First-principles data

* Cl on F-saturated Si(100)-2×1 (one F per dimer atom), adsorbate loading of 0.85 per nm²: r²SCAN+rVV10 (remark: a bond of the surface opens) E_def,surf 1.92 eV, interaction energy of the deformed adsorbate and surface -4.47 eV, adsorption energy contribution from nonlocal vdW correlation -0.15 eV, zero-point vibrational energy difference upon adsorption 0.03 eV, ω_max of the adsorbate (harmonic) 555 1/cm
* the gas-phase dissociation BF3(PMe3) → BF2(PMe3) + F: r²SCAN-D4//ωB97X-D3(BJ) (remark: not checked against measurements) BDE(0 K) 6.74 eV